First-principles data

When a neutral Sc vacancy in ScNbO4 (Pmc21) (24-atom cell, from the pure elements) is calculated with DFT (PBE), the defect formation energy is 13.34 eV.
When the point defect As_{Sb} (q = 0) in Al6AsP3Sb2 (C2, #5) (36-atom supercell, referenced to the pure elements) is calculated with DFT (PBE), the defect formation energy is -0.86 eV.